{"formula": "clean ruthenium (0001) surface", "case": "reaction Ru(tmm)(CO)3 → Ru(tmm)(CO)2* + CO* (Ru(tmm)(CO)3 = tricarbonyl(trimethylenemethane)ruthenium) at a full inhibitor layer of butyl(dimethylamino)dimethylsilane (bound by SiMe2(nBu)(NMe2) → SiC8H20N* + ½ H2; 1.9 per nm²), less one molecule per cell,, 1.57 nm² periodic slab, gas held at 10 Pa", "xc": "transition-state theory on optB88-vdW//r2SCAN+rVV10", "remark": "not checked against measurements; the product can fall back, so it assumes a further step that takes 1 s; with estimated vibrations", "log10 of the net rate per site in s⁻¹ at 150 °C, for this reaction in the absence of competing ones": -1.5, "log10 of the net rate per site in s⁻¹ at 250 °C, for this reaction in the absence of competing ones": -1.2, "log10 of the net rate per site in s⁻¹ at 350 °C, for this reaction in the absence of competing ones": -1.0}
{"formula": "wz-CoO(0001) with 5.7 bridging OH nm⁻², as a model of the native oxide on cobalt", "case": "reaction Mo(NtBu)2(NMe2)2 → Mo(NtBu)2(NMe2)* + NMe2* (Mo(NtBu)2(NMe2)2 = bis(tert-butylimido)bis(dimethylamido)molybdenum), 1.40 nm² supercell", "xc": "rev-vdW-DF2//r2SCAN+rVV10", "remark": "not checked against measurements; this method nearly closes the oxide's gap", "adsorbed-product state energy with respect to the isolated reactants [eV]": -1.36}
{"formula": "bare cubic TaN(100), distorted", "case": "reaction Hf(NMe2)4 → C8H23HfN4* + H* (by C-H scission, on the surface's metal atoms; Hf(NMe2)4 = tetrakis(dimethylamido)hafnium), 1.54 nm² supercell", "xc": "r2SCAN+rVV10", "remark": "a structure isn't fully relaxed; the ideal slab's distortion is peculiar to this cell", "dTS(C–H) of the bond cleaved in the reaction [Å]": 1.43, "lower bound on the magnitude of the imaginary vibrational frequency at the transition state [1/cm]": 1100, "ΔE_ZPE of the transition state with respect to the isolated reactants [eV]": 0.05}
{"formula": "clean (100) surface of TiN", "case": "reaction [C7H8N]* + MoO2Cl2 → Cl* + [C7H8N]MoO2Cl at a full inhibitor layer of p-toluidine (bound by toluidine → C7H8N* + ½ H2; 5.6 per nm²), 1.78 nm² periodic slab, gas held at 10 Pa", "xc": "transition-state theory on r2SCAN+rVV10", "remark": "not checked against measurements; from a constrained structure, not a true saddle; other bonds change too; the top may be a constrained point on the way into the layer; with estimated vibrations", "log10 of the pre-exponential factor for the reaction from the adsorbed state in s⁻¹ at 400 °C": 10.5, "log10 of the rate constant from the adsorbed state in s⁻¹ at 400 °C": -27.5}
{"formula": "amorphous WO3 with 4.1 OH per nm² (a model of tungsten's native oxide), carrying the product of O-H* + Ru(cymene)(chd) → O-Ru(chd)(cymene·H)*", "case": "reaction Ru(chd)(cymene·H)* + H2 → RuH(chd)* + cymene·H2 (with further changes of bonds), 1.46 nm² cell, gas at 10 Pa", "xc": "transition-state theory on HSE06-D3(BJ)//r2SCAN+rVV10", "remark": "not checked against measurements; a lower path may exist; one patch of a glass that a learned potential made; other bonds change too", "log10 of the net rate per site in s⁻¹ at 150 °C, for this reaction in the absence of competing ones": -8.0, "log10 of the net rate per site in s⁻¹ at 250 °C, for this reaction in the absence of competing ones": -5.7, "log10 of the net rate per site in s⁻¹ at 350 °C, for this reaction in the absence of competing ones": -4.1, "log10 of the net rate per site in s⁻¹ at 450 °C, for this reaction in the absence of competing ones": -2.9}
{"formula": "amorphous HfO2 with 6.7 OH/nm²", "case": "reaction [C2H3O2]* + HfCpCl3 → Cl* + [C2H3O2]Hf(C5H5)Cl2* (HfCpCl3 = trichloro(cyclopentadienyl)hafnium) at a full inhibitor layer of acetic acid (bound by AcOH + OH* → C2H3O2* + H2O; 6.7 per nm²), less one molecule per cell,, 1.19 nm² periodic slab, gas held at 10 Pa", "xc": "transition-state theory on HSE06-D3(BJ)//r2SCAN+rVV10", "remark": "not checked against measurements; an unconfirmed saddle; one patch of a glass that a learned potential made; other bonds change too; with estimated vibrations", "log10 of the rate constant from the adsorbed state in s⁻¹ at 250 °C": -0.1}
{"formula": "germanium (100) surface, 2×1 dimer reconstruction, with one hydrogen atom on each dimer atom", "case": "reaction Ge-H* + HfCl4 → Ge-Cl* + HfHCl3, 1.28 nm² periodic slab, gas held at 10 Pa", "xc": "transition-state theory on r2SCAN+rVV10", "remark": "not checked against measurements", "Arrhenius-form activation energy for release of the gaseous product from the surface at 250 °C [eV]": 0.69, "log10 of the pre-exponential of the product desorption step in s⁻¹ at 250 °C": 17.5, "log10[k_des(product) (s⁻¹)] at 250 °C": 10.8}
{"formula": "amorphous Al2O3 slab terminated by 7.2 F per nm²", "case": "methoxo(methyl)bis(methylcyclopentadienyl)hafnium adsorbed, 2.22 nm² supercell", "xc": "r2SCAN+rVV10", "remark": "one patch of a glass that a learned potential made; the slab has a lower form", "Δμ per cell on adsorption (positive for positive end outward) [e Å]": 1.10, "ΔZPE for adsorption [eV]": 0.11, "entropy of adsorption in the harmonic approximation at 250 °C and 1 bar [J/(mol K)]": -244}